| Compound | Space group | System | Method | Result |
|---|---|---|---|---|
| In₃Al₂N₂P₃ | No. 160 | (112̄0) facet, 5.7 Å thick film | HSE12 | calculated direct gap Eg,dir 1.967 eV |
| Hf3Zn2In | P4/mmm | - | HSE06 | near-Fermi-level density of states (DOS, window half-width ≈ 0.2 eV) 0.610 states/eV per atom |
| ScRh₄Ga₃ | No. 166 | - | r2SCAN | near-Fermi-level density of states (DOS, window half-width ≈ 0.2 eV) 0.280 states/eV per atom |
| NaCl-type GaP | - | neutral P-on-Ga antisite defect, 32 atoms per supercell | r2SCAN | near-Fermi-level density of states (DOS, window half-width ≈ 0.4 eV) 0.407 states/eV per atom |